At the r2SCAN+rVV10 level, β-PbO (No. 57) (+2% [010] uniaxial strain) shows a longest O–X distance (X = first-shell neighbor) of 2.463 Å and a mean lateral strain ε$_{lat}$ of -0.319 %.

At the HSE06+D3 level, C$_{10}$H$_6$Br$_2$N$_2$O$_4$ (No. 2) shows a longest O–X distance (X = first-shell neighbor) of 1.225 Å.

According to r2SCAN+D3(BJ), C$_{16}$H$_{11}$ClO (No. 1) (+2.25% [010] uniaxial strain) has a longest O–X distance (X = first-shell neighbor) of 1.226 Å and a mean lateral strain ε$_{lat}$ of -0.966 %.

At the rVV10 level, C26H17F2NO4 (P-1) shows a longest O–X distance (X = first-shell neighbor) of 1.463 Å.

At the r2SCAN+D3(BJ) level, C$_4$H$_{12}$Br$_6$O$_4$Ta$_2$ (No. 2) shows a longest O–X distance (X = first-shell neighbor) of 1.451 Å.

According to r²SCAN, LaSc3O6 (Imm2) (-0.5% biaxial strain in the (010) plane) has a longest O–X distance (X = first-shell neighbor) of 2.227 Å and an ε$_{zz}$ (z normal to the (010) plane) of 0.455 %.

At the GGA-PBEsol level, ScNbO4 (Cmmm) (+0.8% uniaxial strain along [100]) shows a longest O–X distance (X = first-shell neighbor) of 2.139 Å and a mean lateral strain ε$_{lat}$ of -0.112 %.

According to HSE06, orthorhombic SrZrO$_3$ (No. 62) (+2.4% [100] uniaxial strain) has a longest O–X distance (X = first-shell neighbor) of 2.117 Å and a mean lateral strain ε$_{lat}$ of -0.614 %.